DFT results

[r2SCANh] Sc4Nb3Sb(PO4)8(SO4)4 (P1): net magnetization = 0.00 Bohr magnetons per atom
[r2SCAN+rVV10] ordered Mg0.5Zn0.5SiP2 (I-4): net magnetization = 0.00 Bohr magnetons per atom
[r2SCAN+rVV10] Sr6Sb3O2 (I4/mmm): net magnetization = 0.00 Bohr magnetons per atom
[DFT-r2SCAN] Pd5B (C2/m): net magnetization = 0.00 Bohr magnetons per atom
[DFT-r2SCAN] Y3Al3Cr2O12 (Ia-3d) (remark: the magnetic order is undecided): net magnetization = 0.30 Bohr magnetons per atom
[DFT-r2SCAN] KNi2Si (Pmmn): net magnetization = 0.00 Bohr magnetons per atom
[DFT-PBEsol] spinel ZnIn2O4: net magnetization = 0.00 Bohr magnetons per atom
[DFT-r2SCAN] Th8MgC5 (C2/m): net magnetization = 0.00 Bohr magnetons per atom
[DFT-r2SCAN] Ba3Nb2S7 (I4/mmm): net magnetization = 0.00 Bohr magnetons per atom
[DFT-r2SCAN] Sc2CoGe2 (C2/m): net magnetization = 0.00 Bohr magnetons per atom
[r2SCAN+rVV10] Er4ZnIn3 (P4/mmm) (remark: 4f moments left out): net magnetization = 0.00 Bohr magnetons per atom
[r2SCAN+rVV10] Sc4SiTe3 (P2/c): net magnetization = 0.00 Bohr magnetons per atom
[DFT-r2SCAN] Bi15Mg32SbO72 (P3): net magnetization = 0.00 Bohr magnetons per atom
[r2SCAN+rVV10] YGaI (P-3m1): net magnetization = 0.00 Bohr magnetons per atom
[r2SCAN+rVV10] ordered Cd0.2Zn0.8Te0.2Se0.8 (I-4m2): net magnetization = 0.00 Bohr magnetons per atom
[DFT-r2SCAN] Cu3Au-type TiZn3: net magnetization = 0.00 Bohr magnetons per atom
[r2SCANh] ZnMoN2 (P6_3mc): net magnetization = 0.00 Bohr magnetons per atom
[r2SCAN+rVV10] monticellite (CaMgSiO4) (Pnma): net magnetization = 0.00 Bohr magnetons per atom
[DFT-r2SCAN] rock-salt SrPo: net magnetization = 0.00 Bohr magnetons per atom
[r2SCAN+rVV10] MgCdSi2P4 (I-4): net magnetization = 0.00 Bohr magnetons per atom
[HSEsol] LiTlZn14Ti16O48 (R3): net magnetization = 0.00 Bohr magnetons per atom
[r2SCAN+D4] AsO2 (Pnma): net magnetization = 0.00 Bohr magnetons per atom
[DFT-r2SCAN] DyMnOs (Imma) (remark: 4f moments left out): net magnetization = 0.00 Bohr magnetons per atom
[DFT-r2SCAN] V32N3 (P2/m): net magnetization = 0.00 Bohr magnetons per atom